DFT results

[HSEsol] SrBiSbO6 [P312], at a pressure of 5 GPa: computed minimum vertical band gap = 3.484 eV
[WC] MgSnZn2O4 [P-42m], at a pressure of 8 GPa: computed minimum vertical band gap = 0.881 eV
[PBE0@PBE] Cd3Br4Cl2 [P-1], ε_biax = -1.2% in the (100) plane: computed minimum vertical band gap = 5.052 eV
[GW (G0W0 from PBE)] PbLaScO4 [I4mm]: computed minimum vertical band gap = 3.003 eV
[HSE06@PBE] Al4TeSeS2 [P3m1]: computed minimum vertical band gap = 1.893 eV
[optB88-vdW] Hf2ZrS6 [P-3m1], [11-20], [1-100] shear strain component = +1.5%: computed minimum vertical band gap = 1.456 eV
[PBEsol] Cd3S2Se [R3]: computed minimum vertical band gap = 0.828 eV
[LDA] Li4AgF5 [R-3m], ε_biax = +3% in the (0001) plane: computed minimum vertical band gap = 2.420 eV